We ran r2SCAN on monoclinic PuGeOSe2 (P2_1/m) and found that its theoretical band gap in the presence of spin-orbit coupling is 0.00 eV.
When rhombohedral Sr4Pd2Pt (R-3m) is calculated with r2SCAN, the theoretical band gap in the presence of spin-orbit coupling is 0.00 eV.
We ran HSE06 on HfZr2Pd4As4 (Pm) and found that its theoretical band gap in the presence of spin-orbit coupling is 0.00 eV.
When rhombohedral Au2ZnSb (R-3m) is calculated with r2SCAN, the theoretical band gap in the presence of spin-orbit coupling is 0.00 eV.
When monoclinic Tl3Mn2PuSe6 (C2/m) is calculated with r2SCAN+rVV10, the theoretical band gap in the presence of spin-orbit coupling is 0.00 eV.
When rhombohedral TaMo2Se4S2 (R3m) is calculated with r2SCAN+rVV10, the theoretical band gap in the presence of spin-orbit coupling is 0.00 eV.
We ran r2SCAN on Sr2Zr2Sb2OF2 (I4/mmm) and found that its theoretical band gap in the presence of spin-orbit coupling is 0.00 eV.
When orthorhombic YPt2Si (Cmcm) is calculated with r2SCAN, the theoretical band gap in the presence of spin-orbit coupling is 0.00 eV.
We ran r2SCAN on tetragonal BaAuIn5 (P4/mmm) and found that its theoretical band gap in the presence of spin-orbit coupling is 0.00 eV.
We ran r2SCAN on tetragonal MgTi2CrIr2Al2 (P-4m2) and found that its theoretical band gap in the presence of spin-orbit coupling is 0.00 eV.
We ran r2SCAN on tetragonal Gd2SnH2 (I4/mmm) and found that its theoretical band gap in the presence of spin-orbit coupling is 0.00 eV.
When tetragonal La5BiS4 (I4/mmm) is calculated with HSE06, the theoretical band gap in the presence of spin-orbit coupling is 0.00 eV.
When tetragonal Pt12Ga3Ge (P4/mmm) is calculated with r2SCAN, the theoretical band gap in the presence of spin-orbit coupling is 0.00 eV.
We ran r2SCAN on FeAgSn4 (I4/mcm) and found that its theoretical band gap in the presence of spin-orbit coupling is 0.00 eV.
We ran r2SCAN on Sr2PtCmO6 (P21/c) and found that its theoretical band gap in the presence of spin-orbit coupling is 0.00 eV.
We ran HSE06 on orthorhombic SrSnTe3 (Pnma) and found that its theoretical band gap in the presence of spin-orbit coupling is 0.00 eV.
We ran r2SCAN on Na2CdAcF8 (Pmmm) and found that its theoretical band gap in the presence of spin-orbit coupling is 0.00 eV.
We ran r2SCAN on rhombohedral SrLa2Pt (R3m) and found that its theoretical band gap in the presence of spin-orbit coupling is 0.00 eV.
When Y4GeTe2S (P2/m) is calculated with HSE06, the theoretical band gap in the presence of spin-orbit coupling is 0.00 eV.
When WPd2Ag (P4/mmm) is calculated with r2SCAN, the theoretical band gap in the presence of spin-orbit coupling is 0.00 eV.
We ran r2SCAN on TaNb12Sb3 (Pmmm) and found that its theoretical band gap in the presence of spin-orbit coupling is 0.00 eV.
When tetragonal LaPd2SnP (P4/nmm) is calculated with HSE06, the theoretical band gap in the presence of spin-orbit coupling is 0.00 eV.
When rhombohedral AgSn2SeS3 (R-3m) is calculated with HSE06, the theoretical band gap in the presence of spin-orbit coupling is 0.00 eV.
When orthorhombic HfRhIrCu (Pmmm) is calculated with r2SCAN, the theoretical band gap in the presence of spin-orbit coupling is 0.00 eV.